DFT results

SrPd₂P₂ (P4/mmm) by r²SCAN => average DOS within approximately ±0.2 eV of the Fermi level 0.310 states/eV per atom, direction-averaged Drude plasma frequency 4.444 eV, intraband plasma energy for polarisation parallel to the basal plane 4.327 eV, ωp ∥ c 4.667 eV, product of resistivity and electron mean free path, averaged over directions 17.24 10⁻¹⁶ Ω m², ρλ perpendicular to the c-axis 18.61 10⁻¹⁶ Ω m²
PdSe₂F (C222₁), +2% uniaxial deformation along [100] by HSE06 => average DOS within approximately ±0.2 eV of the Fermi level 0.331 states/eV per atom, E_strain 0.846 meV atom⁻¹, uniaxial stress (+ tensile, − compressive) 0.738 GPa
WZrSi₂ (Imm2) by r²SCAN+D3(BJ)-ATM+SOC => average DOS within approximately ±0.2 eV of the Fermi level 0.385 states/eV per atom, average electron speed at the Fermi level 4.924 10⁵ m/s
B2 NiMn by GW (G0W0@PBEsol) => average DOS within approximately ±0.2 eV of the Fermi level 0.696 states/eV per atom, near-EF spin polarization -43.67 %
Nb₃Fe (Fm3̄m), using the Nb₃Ru cell parameters by mBEEF => average DOS within approximately ±0.2 eV of the Fermi level 0.777 states/eV per atom, average electron speed at the Fermi level 4.367 10⁵ m/s, near-EF spin polarization -13.41 %, maximum atom-resolved spin moment 2.314 μB
Mo₅NbRh₂ (P4̄m2) by PBEsol => average DOS within approximately ±0.2 eV of the Fermi level 1.275 states/eV per atom, polycrystalline shear modulus in the Voigt-Reuss-Hill approximation 103.5 GPa, aggregate Young's modulus Y (VRH) 275.3 GPa, elastic modulus C11 500.6 GPa, elastic modulus C12 162.6 GPa, elastic modulus C13 160.2 GPa
AgCu₂I₄ (P4̄2m), under biaxial strain of +2.4% in the (001) plane, other dimensions fixed by GFN1-xTB (tight binding) => average DOS within approximately ±0.2 eV of the Fermi level 1.363 states/eV per atom, E_strain 5.977 meV atom⁻¹, average in-plane normal stress (+ tensile, − compressive) 1.055 GPa
Ta₂Mo₃ (I4/mmm), using the W₂Mo₃ cell parameters by LDA => average DOS within approximately ±0.2 eV of the Fermi level 0.517 states/eV per atom
PdB (P-3m1) by LDA => average DOS within approximately ±0.2 eV of the Fermi level 0.102 states/eV per atom
Pd3CuGa2 (P4/mmm) by LAK => average DOS within approximately ±0.2 eV of the Fermi level 0.392 states/eV per atom
Hf2CSb (R-3m) by LDA => average DOS within approximately ±0.2 eV of the Fermi level 0.513 states/eV per atom, average electron speed at the Fermi level 5.580 10⁵ m/s
BaGa₄Si₃ (P4/mmm), using the BaGa₄Al₃ cell parameters by PBEsol => average DOS within approximately ±0.2 eV of the Fermi level 0.350 states/eV per atom
Ni₅AsTe₂ (I4/mmm) by LDA => average DOS within approximately ±0.2 eV of the Fermi level 0.738 states/eV per atom
Er₂BiN₂ (I4/mmm) by LDA+U => average DOS within approximately ±0.2 eV of the Fermi level 0.463 states/eV per atom, near-EF spin polarization 17.39 %, maximum atom-resolved spin moment 2.913 μB
ZrAuCu₄ (F4̄3m), (111) in-plane biaxial strain of +0.8% by r²SCAN => average DOS within approximately ±0.2 eV of the Fermi level 0.527 states/eV per atom, E_strain 1.637 meV atom⁻¹, average in-plane normal stress (+ tensile, − compressive) 2.298 GPa
NbRh₅ (Cmmm), (001) in-plane biaxial strain of -1.2% by MS1 => average DOS within approximately ±0.2 eV of the Fermi level 0.673 states/eV per atom
Hf2Zr2P (P-3m1) by r²SCAN => average DOS within approximately ±0.2 eV of the Fermi level 0.842 states/eV per atom
NbWTiC3 (Cm) by PBEsol => average DOS within approximately ±0.2 eV of the Fermi level 0.661 states/eV per atom, polycrystalline shear modulus in the Voigt-Reuss-Hill approximation 140.2 GPa, aggregate Young's modulus Y (VRH) 361.9 GPa, direction-averaged Drude plasma frequency 3.119 eV, product of resistivity and electron mean free path, averaged over directions 12.85 10⁻¹⁶ Ω m², isotropic Poisson ratio (VRH) 0.290
Zr4GeSi (I422), -1.5% biaxial strain in the (100) plane by MS-B86bl => average DOS within approximately ±0.2 eV of the Fermi level 0.465 states/eV per atom, E_strain 7.503 meV atom⁻¹, average in-plane normal stress (+ tensile, − compressive) -4.067 GPa
Pd₂AgGa (I4/mmm) by PBEsol => average DOS within approximately ±0.2 eV of the Fermi level 0.244 states/eV per atom, average electron speed at the Fermi level 10.27 10⁵ m/s, polycrystalline shear modulus in the Voigt-Reuss-Hill approximation 25.49 GPa, aggregate Young's modulus Y (VRH) 72.76 GPa, elastic modulus C11 175.4 GPa, elastic modulus C12 170.9 GPa
W₅Ag (Cmmm), (001) in-plane biaxial strain of +2% by optB88-vdW => average DOS within approximately ±0.2 eV of the Fermi level 0.959 states/eV per atom, E_strain 16.54 meV atom⁻¹, average in-plane normal stress (+ tensile, − compressive) 7.458 GPa
YPd₂Al (R3̄m) by HSE06 => average DOS within approximately ±0.2 eV of the Fermi level 0.454 states/eV per atom, average electron speed at the Fermi level 6.878 10⁵ m/s
HfTi2NbN4 (P3m1) by LDA => average DOS within approximately ±0.2 eV of the Fermi level 0.434 states/eV per atom
Ca₂PtGaO₆ (R3̄), under an applied pressure of 8 GPa by r²SCAN => average DOS within approximately ±0.2 eV of the Fermi level 0.500 states/eV per atom